crystal & system & functional & remark & shortest bond length Ir-Ir [Å] & longest bond length Ir-Ir [Å] & bond length Ir-Ge (to the adsorbate) [Å] \\
\hline
clean Ir(111) surface & surface Ir atom (bonded to 9 Ir, and to Ge of the adsorbate; level with the adsorbate-free surface's top heavy atom) beside intact adsorbed GeCl4, surface coverage 0.98 nm⁻² & r²SCAN+rVV10 & partly dissociated, with a bond stretched by over 18%; at best metastable, as a reacted form is lower & 2.70 & 2.76 & 2.40 \\